First-principles data

We ran DFT (LDA) on a (100)-oriented tetragonal ZrTi2In5 surface (I4/mmm, No. 139) (film 6.4 angstroms in thickness) and found that its DOS near EF (about ±0.2 eV) is 1.089 states/eV per atom. When a (100)-oriented tetragonal YbRu2Ge2 surface (I4/mmm, No. 139) (film 4.2 angstroms in thickness) is calculated with DFT-PBEsol, the WF is 4.37 eV. We ran DFT-HSE06 on a (110)-oriented slab of TaNbCrRu (thickness ≈ 11 Å) and found that its calculated energy band gap is 0.00 eV. When tetragonal SnS2 (I-42d, No. 122) is calculated with PET-OMat-S (machine-learned potential), the average volume per atom is 30.9 Å^3/atom. We ran DFT-r2SCAN on the (001) surface plane of roterbärite (CuPdBiSe3) (film 20.0 angstroms in thickness) and found that its surface energy per unit area is 0.25 J/m2. We ran HISS on tetragonal YRh4Ge2 (P42/mnm, No. 136) and found that its DOS near EF (about ±0.4 eV) is 0.408 states/eV per atom. We ran HISS on a (101)-oriented tetragonal CoNi4 surface (I4/m, No. 87) (film 8.8 angstroms in thickness) and found that its calculated energy band gap is 0.00 eV. We ran DFT (LDA) on Cs2SrSn2Se4 (C2/m) (remark: doubtful: it includes the strain energy of another functional's geometry) and found that its formation energy is -1.09 eV atom⁻¹.